First-principles data

With r2SCAN+SOC, we obtain for the (110) facet of CuGaGe (F-43m, no. 216) (10.2 Å slab) (remark: doubtful: it includes the strain energy of another functional's geometry) a surface energy of 0.89 J/m2. With HSE06, we obtain for the (110) facet of Cs<sub>2</sub>KCrBr<sub>6</sub> (Fm-3m, no. 225) (15.7 Å slab) a largest spin moment on one atom of 3.023 μB. Calculations on Te substituting for Mg in MgO2 (Pa-3) (1 in 16) with GGA-PBEsol yield a net spin moment of the cell of 2 μB and a largest spin moment on one atom of 0.152 μB. With TM, we obtain for Ta at the Ni position in Ni<sub>3</sub>Sn (P6<sub>3</sub>/mmc, no. 194) (1 of 18 replaced) a density of states within about 0.4 eV of the Fermi level of 0.763 states/eV per atom. Calculations on C at the N position (next to 6 Ta) in Ta<sub>2</sub>VN<sub>3</sub> (P-6m2, no. 187) (1 of 12 replaced) with r²SCAN yield a density of states within about 0.4 eV of the Fermi level of 0.265 states/eV per atom. With GGA-PBEsol, we obtain for NiGa2Al (Cmcm) a bulk modulus of 115 GPa. Calculations on Pb at the In position (site 3 of 4) in In<sub>4</sub>Al<sub>3</sub>P<sub>3</sub>As<sub>4</sub> (Cm, no. 8) (1 of 12 replaced) with r2SCAN+rVV10 (remark: doubtful) yield a net spin moment of the cell of 0.333 μB and a largest spin moment on one atom of 0.055 μB. Calculations on Mn at the Ag position in AgCuFe<sub>2</sub>O<sub>4</sub> (P-6m2, no. 187) (1 of 4 replaced) with r2SCAN+rVV10 (remark: doubtful: it includes the strain energy of another functional's geometry) yield a substitution energy of -1.11 eV. Calculations on Fr<sub>2</sub>AgAuCl<sub>6</sub> (I4/mmm, no. 139) with r2SCAN+rVV10 yield an electron effective mass of 0.77 m_e. Calculations on a neutral Ga-on-Al antisite (site 6 of 7) in GaAl7As4Sb4 (R3m) (48-atom cell, from the pure elements) with PET-OMat-S (machine-learned potential) yield a formation energy of 0.02 eV. Calculations on neutral S on the W site in a sheet of WMoS<sub>4</sub> (24-atom host supercell) with GGA-PBEsol yield an ionization potential of 5.55 eV. Calculations on HfTaGe (I4/mmm, no. 139) with MACE-MPA-0 (machine-learned potential) yield a volume of 18.4 Å³/atom. Calculations on Ba<sub>4</sub>Bi<sub>7</sub>Sb (P2/m, no. 10) with rev-vdW-DF2 (remark: doubtful: it includes the strain energy of another functional's geometry) yield a formation energy of -0.62 eV/atom. Calculations on CsCuS (Cmcm, no. 63) with GGA-PBEsol (remark: without LO-TO splitting) yield a highest zone-center phonon of 431 cm-1. Calculations on Mg<sub>2</sub>YAu<sub>2</sub> (I4/mmm, no. 139) with GGA-PBEsol yield a volume of 20.9 Å³/atom. Calculations on a (001)-oriented slab of FeCo<sub>6</sub>Ni<sub>2</sub> (film thickness ~10 Å, plane indexed on the ordered lattice, Mn replacing the outermost Co atoms) with HSE06 yield a density of states within about 0.2 eV of the Fermi level of 0.196 states/eV per atom, a spin polarisation near the Fermi level of 18.89 % and a largest spin moment on one atom of 3.998 μB.